{"formula": "S segregant at the Al-terminated Ir(111)/α-Al₂O₃(0001) coincidence interface", "case": "ground-state solute site, one solute per 0.77 nm² of interface, lattice-matched at 3:1 surface cells with a 30° twist, Al₂O₃ strained by -1.1% and -1.1%", "xc": "r2SCAN meta-GGA", "remark": "an idealized interface, with no sites tried inside the Al2O3", "shortest S-Ir distance from the solute [Å]": 2.30, "shortest S-O distance from the solute [Å]": 2.80, "shortest S-Al distance from the solute [Å]": 2.97, "Bader charge of the S solute [e]": -0.27, "Voronoi volume of the S solute [Å³]": 14.7}
{"formula": "S at the Σ7 (321)[-111] symmetric tilt grain boundary in fcc Ir", "case": "most stable site, one solute atom per 0.83 nm²", "xc": "r2SCAN meta-GGA", "shortest S-Ir distance from the solute [Å]": 2.27, "Bader charge of the S solute [e]": -0.24, "Voronoi volume of the S solute [Å³]": 15.5}